Crystal  Space group  System  Functional  Remark  Result
ordered V<sub>3</sub>Al<sub>0.5</sub>Ga<sub>0.5</sub>  Pm-3  on the lattice of V6AlSn  WC  -  magnetic moment per atom 0.3 μ_B/atom
Mg2NiAu3  R-3m  -  PET-OMat-S (machine-learned potential)  -  bulk modulus 107 GPa
Al<sub>3</sub>B<sub>2</sub>As<sub>5</sub>  R3m  +1.2% biaxial strain in the (10-10) plane  PET-OMat-S (machine-learned potential)  -  lowest zone-centre optic mode frequency (negative when imaginary) 54.12 cm⁻¹
AuBe<sub>2</sub>  Fd-3m  -  r²SCAN  -  theoretical density 10.88 g/cm³; average nearest-neighbor distance 2.394 Å; a-axis lattice constant 6.403 Å; average nearest-neighbor distance at the 16-coordinate Au site 2.684 Å
BaNi  P63/mmc  -  GGA-PBEsol  -  elastic stiffness constant C<sub>33</sub> 102.3 GPa; elastic stiffness constant C<sub>44</sub> 11.66 GPa; Poisson's ratio (Voigt–Reuss–Hill average) 0.343; aggregate compressional wave velocity V<sub>P</sub> 3.111 km/s; polycrystalline transverse sound velocity 1.521 km/s; Debye temperature from elastic constants 172.3 K
InSbS<sub>3</sub>  Cmc2<sub>1</sub>  -1.2% uniaxial strain along [010]  PBEsol+D3(BJ)  -  calculated electronic band gap 0.4 eV
YLaInSn  F-43m  -  BEEF-vdW  -  density of electronic states g(E) within roughly 0.2 eV on either side of the Fermi level 0.879 states/eV per atom; avg. Fermi velocity v<sub>F</sub> 3.892 10⁵ m/s
AlGa<sub>2</sub>PAs<sub>2</sub>  I-4m2  -  HSE  -  calculated smallest valence-to-conduction band gap at the same k-point 2.238 eV
ZrRb<sub>2</sub>ClI<sub>2</sub>Br<sub>3</sub>  Fmm2  -  GGA-PBEsol  -  mean electronic dielectric constant ε<sub>∞</sub> 3.858; direction-averaged n(0) 1.964
ordered W<sub>0.25</sub>Mo<sub>0.75</sub>  C2/m  -  r2SCAN+rVV10  -  density of electronic states g(E) within roughly 0.4 eV on either side of the Fermi level 0.561 states/eV per atom
Li2InBr3  P-4m2  at 4 GPa  r²SCAN  without LO-TO splitting  ω<sub>max</sub>(Γ) 455 cm⁻¹
SrCsP  R-3m  -  GGA-PBEsol  -  mean atomic volume 38 Å³ per atom